Calculated properties

Crystal, Symmetry, System, Method, Remark, Result
monoclinic Ga2O3, -, "silicon-vacancy pair (SiGa–VGa), most stable configuration of each charge state", DD-r²SCAN, not checked against measurements, "lowest principal value of the force dipole tensor at defect charge q = -2, Fermi level at the top of the valence band (positive when it dilates the crystal) -21.6 eV; intermediate principal value of the force dipole tensor (elastic dipole, positive for dilation of the crystal) in the -2 charge state, EF at the valence band top -1.9 eV; maximum eigenvalue of the elastic dipole tensor Pij for q = -2 and EF = E_VBM (positive = expansive) 2.4 eV"
Sr + La system (two neutral atoms in free space), -, "lowest potential curve found, separated-atom asymptote set to zero", scalar-relativistic MP2, not checked against measurements, interatomic potential at 0.9 Å 403.1 eV; interatomic potential at 1 Å 271.3 eV; interatomic potential at 1.1 Å 187.1 eV; interatomic potential at 1.2 Å 129.8 eV; interatomic potential at 1.3 Å 91.06 eV; interatomic potential at 1.4 Å 63.80 eV
otherwise hydrogen-saturated 2×1 silicon (001) surface, -, "band of the Si-H stretch of SiH bonded to Ge and two Si (one mode per cell) at the reacting site after the step Si2H6(g) → Si2H5* + H* (at the two atoms of one dimer (bare Si and bare Ge)), cell covering 2.4 square nanometres", r²SCAN+rVV10, the product may have lower forms, harmonic wavenumber 2156 1/cm; anharmonicity-corrected wavenumber (Morse model) 2076 1/cm; harmonic band position after H → D exchange 1551 1/cm
IrO2, No. 136, copper-for-iridium substitution (CuIr), DFT-r2SCAN, not checked against measurements; a structure wasn't relaxed in its final electronic state, "Cu impurity formation energy, referenced to bulk Cu and bulk Ir 0.99 eV"
decomposition of adsorbed Al(CH3)3 to adsorbed Al(CH3)2 and CH3 over Al/Ni-terminated NiAl(110) with 22.4 preadsorbed nickel atoms per square nanometer, -, 0.94 nm² of surface per periodic cell, r²SCAN+rVV10//rev-vdW-DF2, "the same calculation in rev-vdW-DF2 missed its lab check on clean surfaces' barriers; the surface itself rearranges; may include the slab's own magnetism; the program warned about an electronic state; the layer rearranges into a higher form than its reference, and a lower one may exist; an adsorbed state may be short-lived", activation energy from the adsorbed reactant 0.12 eV
SiHOH(ads) → SiOH(ads) + H(ads) on the Ru(10-11) surface, -, -, rev-vdW-DF2, this method missed its lab check, activation energy from the adsorbed reactant 0.02 eV
H_i near the a-Al2O3/a-InGaZn4O7 interface, -, "site in a-Al2O3 at 1.5 Å from interface no. 2, bound to 1 O in the +1 state and to 2 In in the -1 state", HISS, one site in one model; one charge is only metastable; its depth differs with its charge; the same calculation in HSE06 missed its lab check, Fermi level above the amorphous InGaZn4O7 VBM at which charge states +1 and -1 have equal formation energy 3.92 eV
Ga–As bond oxidation in Ga(OH)2(H2O)-AsH2 (GaAs cluster model) by aqueous H2O2, -, "stepwise oxidation mechanism, 3 additional explicit waters, etchant concentration 1 mol/L", PBE0-D3(BJ)/SMD//B3LYP-D4, "this method missed its lab check; B3LYP-D4 and ωB97M-V disagree, so the saddle may be misplaced; the metal has fewer neighbors than in many solids, so may react far more easily than its film; the metal may hold too few waters; ωB97M-V's barriers on metals are below measured ones", largest free energy barrier at 25 °C measured from the reactants or any preceding minimum 96.3 kJ mol⁻¹; log10 of the per-bond transition state theory rate in s⁻¹ at 25 °C in 1 M etchant -4.1
gas-phase dissociative electron attachment e⁻ + HfBr(NMe2)2 → Hf(NMe2)2 + Br⁻, -, -, ωB97M-V//ωB97X-D3(BJ), not checked against measurements, 0 K thermochemical threshold energy 1.16 eV
the gas-phase ion-pair formation e⁻ + RuEt(CO) → RuEt⁻ + CO⁺ + e⁻, -, -, B2GP-PLYP-D3(BJ)//ωB97X-D3(BJ), not checked against measurements, 0 K thermochemical threshold energy 16.05 eV
amorphous InGaZnO4, -, "O atom (neighbours Ga at 1.87 Å (which has 4 O), Ga at 1.90 Å (4 O), In at 2.13 Å (5 O); 2.42 Å from the defect) at an O vacancy (charge +2; the missing O was bonded to 3 In and 1 Ga; nearest metals In at 2.2 Å, Ga at 2.4 Å, In at 2.4 Å, In at 2.6 Å and Ga at 3.4 Å), 1 eV broadening, energy scale calibrated to ZnO's measured peak", r²SCAN with half a core hole, such values missed their lab check; a learned potential made the glass, photon energy at which the O K-edge absorption cross section first reaches 0.25 Mb 532.41 eV; center of gravity of the O K-edge absorption from 528 to 548 eV 538.52 eV; photon energy of the 1st of 2 absorption maxima at the oxygen K edge 536.1 eV; energy position of oxygen K-edge XANES peak 2 of 2 538.8 eV
β-Si3N4(0001) with surface group densities of 6.0 nm⁻² for NH2 and 6.0 nm⁻² for NH, -, "etch step (*N)SiF3 + MeOH(g) → *NH + SiF3(OCH3)(g) (MeOH breaking the last Si-N back bond; once the site has reacted with 2 HF; the site also has a dative bond), computational cell spanning 1.50 nm² in the surface plane", transition-state theory on HSE06-D3(BJ)//r²SCAN+rVV10, r2SCAN+rVV10 missed its lab check on barriers; the reference surface relaxed to a lower form, log10 of the forward rate per vacant site (s⁻¹) from the gas at a reactant partial pressure of 1 Torr and 25 °C -7.5; log10 of the forward rate per vacant site (s⁻¹) from the gas at a reactant partial pressure of 1 Torr and 250 °C -4.0; log10 of the forward rate per vacant site (s⁻¹) from the gas at a reactant partial pressure of 1 Torr and 600 °C -1.9; common logarithm of the rate coefficient in s⁻¹ for crossing the barrier from the adsorbed state at 25 °C -5.7; common logarithm of the rate coefficient in s⁻¹ for crossing the barrier from the adsorbed state at 250 °C 1.4; common logarithm of the rate coefficient in s⁻¹ for crossing the barrier from the adsorbed state at 600 °C 5.2
the gas-phase dissociative ionization e⁻ + HfH2Cl → HfH2 + Cl⁺ + 2 e⁻, -, -, ωB97M-V//ωB97X-D3(BJ), not checked against measurements; spin-contaminated, 0 K thermochemical threshold energy 18.38 eV
"conversion of cyclo[CH(SiI2)CHCHCHCH]* to cyclo[CH(SiI)CHCHCHCH]* + I* over RhSi(011) (MnP prototype, Si-terminated, axes b < a < c)", -, -, harmonic transition-state theory on r²SCAN+rVV10//rev-vdW-DF2, the same calculation in rev-vdW-DF2 missed its lab check on barriers, "log10 k_fwd (s⁻¹) at 200 °C 9.5; log10 k_fwd (s⁻¹) at 300 °C 10.0; log10 k_fwd (s⁻¹) at 400 °C 10.4; log10 of the site-normalized backward rate constant in s⁻¹ at unit coverages, 300 °C 11.1"
HfF4(100) slab, -, "ligand transfer F* + Sn(acac)2 → acac* + SnF(acac), which hands acac to a top Hf atom (originally bonded to 6 F), simulation cell with a 1.52 nm² cross-section parallel to the surface", r²SCAN+rVV10, -, new oxygen–hafnium bond length in the product 2.09 Å
amorphous Al2O3 surface with OH at an areal density of 7.2 nm⁻², -, "surface O atom (bonded to 2 Al; 4.9 Å below the adsorbate-free surface's top heavy atom) beside reacted W(NtBu)2(NMe2)2 (turned into C12H31N4W (with H from the slab, on O)), coverage = 0.45/nm2", r²SCAN on r²SCAN+rVV10 geometries, "one small patch, and a learned potential made the glass; the surface is metastable, as it has a lower form; other products may be lower", "ground-state Bader charge of O -1.64 e; final-state partial charge on O from Bader analysis, including the charge of the core hole -0.91 e"
near-interface N vacancy in Si4O5N2/Si(001), -, "in a-Si4O5N2 2.1 Å from interface 1, at a site bound to 3 Si, Fermi energy at the Si valence-band edge, against the isolated N2 molecule", HISS, one site in one model; the defect moves or rebonds away from this site; not checked against measurements, "formation energy, charge state +1 3.12 eV"
diamond-cubic Ge, -, "nitrogen-vacancy pair (NGe–VGe), total magnetization (μB): 1 for q = -2, 0 for q = -3", DFT-HSE06, depends on the cell's size, ε(-2/-3) − Ev 0.63 eV; Ec − ε(-2/-3) 0.16 eV
Zn(Me-amd) adsorbed on Rh(111), -, "Me-amd: N,N'-dimethylacetamidinate", r²SCAN+rVV10//rev-vdW-DF2, the same calculation in rev-vdW-DF2 missed its lab check; the slab's lower magnetic state isn't used, "E_f (vs. Zn(s), CH4(g), NH3(g), H2(g)) 3.01 eV"
rock salt ZnO with uncompensated vacancies on 4.17% of the O sites, -, "stress-free, Zn48O46 cell", DFT-PBEsol, not checked against measurements, cell parameter a 4.259 Å
zinc blende InP, No. 216, platinum-for-indium substitution (PtIn), DD-RSH-CAM, "spin-orbit coupling matters here, and is left out; less sure for a partly filled d or f shell; a charge may not be stable", ε(-1/-2) − Ev 1.36 eV; Ec − ε(-1/-2) 0.09 eV
gaseous BMe2(OH2)⁺, -, "singlet, cation of: aquadimethylboron", ωB97X-D3(BJ), -, B–C distance (center to ligand) 1.538 Å; d(B–O) 1.499 Å; C–B–C valence angle 133 °; bond angle ∠(C–B–O) 114 °
"SiH4 on Cp-covered NiSi(111) (mixed Ni/Si termination, initially 1.9 Cp ligands per nm²)", -, 1.54 nm² of surface per periodic cell, optB88-vdW//rev-vdW-DF2, the same calculation in rev-vdW-DF2 missed its lab check on clean surfaces; the clean surface's cell may differ in width, shift in adsorption energy vs. the clean surface (positive if weaker) -0.08 eV
Si3Ge in the P-4m2 structure with 12.5% Sb occupancy of the Ge sublattice (1.5×10²¹ cm⁻³), -, "ordered alloy, periodically repeated neutral dopants, lattice constants fixed at the undoped r2SCAN values, no SOC", TASK on r²SCAN geometries, not checked against measurements, energy of the conduction valley at 0.33 of the way from Γ to Z relative to the band edge (undoped host) 0.254 eV; change on doping in the energy of the conduction valley at 0.33 of the way from Γ to Z relative to the band edge 0.133 eV
clean RuAl(110) slab, -, "Al atom (bonded to 2 C, and to 2 Ru of the surface) of intact adsorbed AlHMe2, coverage = 1.00/nm2", r²SCAN ΔSCF on r²SCAN+rVV10 geometries, "its lab check passed, but had no case like this; partly dissociated, with a bond stretched by over 18%; its calibration, in a metal, may not carry over; at best metastable, as a reacted form is lower", Al 2p3/2 XPS peak position on a Fermi-referenced binding-energy scale calibrated with one measured line 71.80 eV
the gas-phase ligand exchange B(CH3)3 + SiH2Cl2 → BCl(CH3)2 + SiH2ClCH3, -, -, ωB97M-V//ωB97X-D3(BJ), not checked against measurements, "enthalpy change of the reaction at 298 K -9.9 kJ mol⁻¹; ΔrG(100 °C, 1 bar) -15.0 kJ mol⁻¹; ΔrG(200 °C, 1 bar) -16.7 kJ mol⁻¹; ΔrG(300 °C, 1 bar) -18.6 kJ mol⁻¹; ΔrG(400 °C, 1 bar) -20.6 kJ mol⁻¹"
the reaction SiClI* → SiI* + Cl* on Si-terminated hexagonal MoSi2(10-11), -, -, harmonic transition-state theory on r²SCAN+rVV10//rev-vdW-DF2, the same calculation in rev-vdW-DF2 missed its lab check on barriers; the surface itself rearranges, log10 k_fwd (s⁻¹) at 200 °C 8.5; log10 k_fwd (s⁻¹) at 300 °C 9.1; log10 k_fwd (s⁻¹) at 400 °C 9.6
Ca7Tl3N2, Cmmm, "r2SCAN structure, axes c < a < b", DFT-HSE06, -, mean Fermi velocity vF 6.30 ×10⁵ m/s
gaseous RuClBr2, -, name: dibromochlororuthenium, ωB97X-D3(BJ), -, per-atom Br Hirshfeld spin population 0.22
polar orthorhombic (Pca21) ZrO2 with Sc on 3.12% of the cation sites and V on 3.12% of the cation sites, -, "zero external stress, one Zr30ScVO64 SQS supercell, one domain, index 1 for the long axis and 3 for the polar axis, pointing along P relative to fluorite", DFT-HSE06, not checked against measurements, elastic constant C44 81 GPa; elastic constant C55 65 GPa; elastic constant C66 104 GPa
"molecular N2 trapped interstitially in an amorphous In/Ga/Zn oxide, In:Ga:Zn = 1:2:1", -, "relative to N2 gas with EF at the conduction band minimum, for a void-adjacent site whose q = 0 configuration is molecular N2 with neither N metal-bound", DFT-r2SCAN, a learned potential made the glass; not checked against measurements; without dispersion; one site in one model, formation energy of the defect in the 0 charge state 0.96 eV
bare Ir(111) slab, -, "C atom (bonded to 3 H and N; one of 3 alike) of intact adsorbed NMe3, coverage = 0.98/nm2", r²SCAN ΔSCF on r²SCAN+rVV10 geometries, not checked against measurements, "core-level C 1s binding-energy shift (relative to C bonded to 3 H and N in gaseous NMe3, after adding the adsorbate-free surface's work function) -0.45 eV; initial-state part of the C 1s shift (relative to C bonded to 3 H and N in gaseous NMe3, after adding the adsorbate-free surface's work function) 1.99 eV; final-state (screening) part of the C 1s shift (relative to C bonded to 3 H and N in gaseous NMe3, after adding the adsorbate-free surface's work function) -2.44 eV"